(101)-oriented alpha-cristobalite SiO2 with a silanol number of 4.9 OH/nm2 (all single silanols), reaction O-H* + BEt3 → O-BEt2* + C2H6 (first ligand exchange), lateral cell size 1.63 nm²
functional: transition-state theory on r2SCAN+rVV10
remark: this method missed its lab check on barriers
lg(k/s⁻¹) for passage over the barrier from the adsorbed state at 100 °C: 0.1
lg(k/s⁻¹) for passage over the barrier from the adsorbed state at 200 °C: 2.6
lg(k/s⁻¹) for passage over the barrier from the adsorbed state at 300 °C: 4.3
lg(k/s⁻¹) for passage over the barrier from the adsorbed state at 400 °C: 5.4